{"formula": "(010)-oriented Mg₂C₃ surface", "sg": "No. 12", "case": "11.6-Å-thick slab", "xc": "N12", "CBM depth below vacuum [eV]": 2.20}
{"formula": "InSbSe2", "sg": "R-3m", "case": "(10-10) surface, 12.0 Å film", "xc": "r2SCAN meta-GGA", "CBM depth below vacuum [eV]": 4.23}